r2SCAN meta-GGA gives AgAsO3 in R-3 a distance between the nearest arsenic and oxygen atoms of 1.83 Å and a distance between the nearest silver and oxygen atoms of 2.38 Å. r2SCAN+rVV10 gives triclinic C3H5N5O6 in No. 2 a C11 of 36.4 GPa, a C12 of 15.1 GPa, a C13 of 20.0 GPa, a C22 of 32.5 GPa, a C23 of 14.7 GPa and a C33 of 26.4 GPa. r2SCAN meta-GGA gives rhombohedral Mn3TiSe6 in No. 146 a logarithmic volume derivative of the magnetic moment of 0.40 and an incompressibility K of 69.3 GPa. r2SCAN meta-GGA predicts that monoclinic RbTlMoO4 in No. 11 has a ΔEf of -2.0 eV per atom. r2SCAN meta-GGA gives rhombohedral AuIn2Ga in No. 160 a bulk modulus B of 56 GPa. r2SCAN meta-GGA predicts that tetragonal La2PdPt4Ge3 in No. 115 has an imaginary dielectric function ε2 (interband only) at 3 eV of 9.8 and an imaginary dielectric function ε2 (interband only) at 5 eV of 8.1. r2SCAN meta-GGA predicts that Ba2Ir3PtSn4 in P-4m2 has a reflectance at 450 nm of 43 %, a reflectance at 550 nm of 54 %, a reflectance at 633 nm of 55 % and a reflectance at 650 nm of 55 %. r2SCAN meta-GGA predicts that Mn3Ni4Ga in I4/mmm has an imaginary dielectric function ε2 (interband only) at 3 eV of 11 and an imaginary dielectric function ε2 (interband only) at 5 eV of 7.2.